DFT results

Within r2SCAN+rVV10, RP-phase Sr5Ti4O13 with 1 Ba_Sr per 2 f.u. (stress-free, space group Amm2) (remark: not checked against measurements; its symmetry isn't settled) is found to have a maximum atomic displacement of O relative to its ideal position of 0.08 Å. perovskite SrZrO3:Mg (1 Mg_Sr per 8 f.u.) (unstressed, space group Pm) was studied in r2SCAN+rVV10 (remark: not checked against measurements), where its maximum atomic displacement of O relative to its ideal position equals 0.78 Å.